When SnPd$_2$Si (Pmn2$_1$) is calculated with r²SCAN, the bulk modulus B is 132 GPa.